DFT results

* ordered In0.5Ga0.5P (No. 26), (1+1) SL: PBE average distance between Ga and its 4 nearest neighbours 2.404 Å
* ordered Al0.5Ga0.5P0.5As0.5 (No. 25), (1+1) SL: PBEsol average distance between Ga and its 4 nearest neighbours 2.408 Å
* In2AlGaAs2P2 (Pmm2), 2 + 2 superlattice: PBEsol average distance between Ga and its 4 nearest neighbours 2.432 Å
* In4AlGaN6 (Pc), 2 + 2 superlattice: PBEsol average distance between Ga and its 4 nearest neighbours 2.032 Å, average distance between Al and its 4 nearest neighbours 1.969 Å
* ordered Al0.5Ga0.5P0.5As0.25Sb0.25 (No. 8), (4+4) SL: PBEsol average distance between Ga and its 4 nearest neighbours 2.459 Å, average distance between Al and its 4 nearest neighbours 2.466 Å